| compound | space group | theory | ΔHf [eV atom⁻¹] | measured |
|---|---|---|---|---|
| TiO2 (titania) | Ibam | PBEsol | -3.01 | TiO2 (phase not stated): formation enthalpy = -939.7 kJ/mol (298.15 K) |
| Cu2GeSe2Te | Imm2 | PET-MAD-S 1.6 (machine-learned potential) | -0.24 | - |